We ran r2SCAN on Mg3PtRu2Sn3 (P-62m, hexagonal) and found that its mean interband ε2 from 800 to 2500 nm is 36.
We ran r2SCAN on Sr3AgSbO6 (R-3c) and found that its quadrupole coupling size (O) is 4.12 MHz and its highest NQR line (O) is 1.19 MHz.
When Bi2NiO8Ru (Cmmm, orthorhombic) is calculated with r2SCAN+U, the electrons per atom (filled shells, Ru 4d) is 5.7, the band centre from the valence band top (filled shells, Ru 4d) is -3.75 eV, the electrons per atom (filled shells, O 2p) is 4.9 and the band centre from the valence band top (filled shells, O 2p) is -3.65 eV.
In the lab, WSi2 (I4/mmm) shows a plasma energy of 1.8 eV (along c, optical). When tetragonal WSi2 (I4/mmm) is calculated with r2SCAN, the unscreened plasma energy of free electrons is 2.72 eV, the least unscreened plasma energy over polarisations is 2.62 eV, the lowest plasmon is 0.57 eV, the interband onset is 1.04 eV, the width of clear window above plasmon is 0.47 eV and the sunlight absorbed by an opaque piece is 57 %.
We ran r2SCAN+rVV10 on Sr3Ca2Bi3 (P63/mcm) and found that its electrons outside the atoms per formula unit is 0.33.
We ran r2SCAN on Sr3Ca4Sn4 (Immm) and found that its hole mass (along a) is 0.29 m_e and its hole mass (along b) is 1.5 m_e.
When La3Te6Y (R-3, rhombohedral) is calculated with r2SCAN+rVV10, the electrons per atom (filled shells, La 5d) is 1.8, the electrons per atom (filled shells, La 4f) is 0.2, the band centre from the valence band top (filled shells, La 4f) is -1.12 eV, the electrons per atom (filled shells, Y 4d) is 1.9, the electrons per atom (filled shells, Te 5s) is 1.7 and the band centre from the valence band top (filled shells, Te 5s) is -10.19 eV.
When Pd5SnZr (P4/mmm, tetragonal) is calculated with r2SCAN, the reflectance (450 nm) is 59 %, the reflectance (550 nm) is 65 %, the reflectance (633 nm) is 64 % and the reflectance (650 nm) is 63 %.
When Mg2P3RbZn2 (R-3m, rhombohedral) is calculated with r2SCAN shifted to the HSE06 gap, the theoretical onset above band gap is 0.07 eV, the onset of direct absorption at 10 per μm is 1.88 eV, the direct absorption at 589 nm is 12 per μm and the efficiency of an ideal solar cell 0.5 μm thick by direct absorption is 26.7 %.
When AgBaS3Y (C2/m, monoclinic) is calculated with r2SCAN+rVV10, the mean electron mass is 0.47 electron masses.
We ran r2SCAN on LaGdCu2O2Se2 (P4mm) and found that its volume is 17.4 Å³ per atom.
When CNb2P MAX phase is calculated with r2SCAN, the resistivity times mean free path along worst axis is 12.9 ×10⁻¹⁶ Ω m².